Calculated properties

Q: What does PBEsol give for tetragonal Cd1 Hg1 Mg2 Se4 in No. 121?
A: The bulk modulus is 49 GPa.